Calculated properties

[DD-r2SCANH] orthorhombic SrO2 (Immm, orthorhombic), uniaxially strained by +1% along [100]: calculated band gap = 5.99 eV
[rVV10] InAl3P2Sb2 (Cm), +0.75% shear strain between [010] and [001]: calculated band gap = 0.64 eV
[HSE06] monoclinic Zn5HgO6 (C2/m, monoclinic): calculated band gap = 1.12 eV
[HSE06] Pd5Sn (C2/m), +3% biaxial strain in the (010) plane, other dimensions held: calculated band gap = 0.00 eV
[HSE06] cubic TiOs2Si (Fm-3m, cubic) (remark: doubtful): calculated band gap = 0.72 eV
[DSH] tetragonal AgCd2AlSe4 (I-4, tetragonal), at a pressure of 2 GPa: calculated band gap = 2.28 eV
[HSE06] rock-salt InAs, -4.5% strain along the [110] axis, no transverse cell relaxation: calculated band gap = 0.00 eV [experiment: unstrained InAs (sphalerite, F-43m): band gap = 0.36 eV (at Γ)]
[DD-RSH-CAM] monoclinic Ge3O4 (P2_1/c, monoclinic), uniaxially strained by +0.75% along [001]: calculated band gap = 3.75 eV
[MS1] CdCl2 (R-3m): calculated band gap = 4.30 eV [experiment: CdCl2 (phase not stated): band gap = 6.7 eV (35 K, approximate, onset of interband transition above exciton peak, reflectance)]
[HSE06] orthorhombic YSF (Pnma, orthorhombic): calculated band gap = 3.89 eV
[r2SCAN] tetragonal ordered Mg0.6Cd0.4Se (I-4m2, tetragonal), lattice fixed to that of Mg3Hg2Se5: calculated band gap = 2.04 eV
[r2SCANh] rhombohedral Sn3S5Se (R3, rhombohedral): calculated band gap = 2.14 eV